{"compound": "BiSb3S4O4", "space_group": "Amm2, orthorhombic", "method": "r2SCAN", "remark": "doubtful: the cell and its end members may not have kept one structure", "formation energy referenced to the I4/mmm phases of BiSO and SbSO [meV atom⁻¹]": -7.285}